DFT results

crystal	symmetry	case	method	remark	result
AgCuNiSn	R$\bar{3}$m, #166	-	DFT (PBEsol)	-	bulk modulus B$_{0}$ 139 GPa
Sn$_{5}$Ge$_{4}$Si$_{3}$	Cm, #8	Si$_{Sn}$[0] defect (next to 1 Ge, 1 Si and 2 Sn), 36 atoms per supercell, pure elements as reference	optB88-vdW	doubtful: it includes the strain energy of another functional's geometry	defect formation energy -0.54 eV